Rh(cyclo[C(CHCH3)CHCHCHCH])(CO)2* on the Rh(111) surface | optB88-vdW//rev-vdW-DF2 (remark: the same calculation in rev-vdW-DF2 missed its lab check; a ligand is bound by another atom than usual; some starts fell apart, so it may be short-lived) | E_f (vs. Rh(s), CH4(g), H2O(g), H2(g)) 7.53 eV
CH3CHCH adspecies on the Si termination of tetragonal WSi2(112) | r2SCAN+rVV10//rev-vdW-DF2 (remark: the same calculation in rev-vdW-DF2 missed its lab check) | formation energy w.r.t. CH4(g) + H2(g) 2.34 eV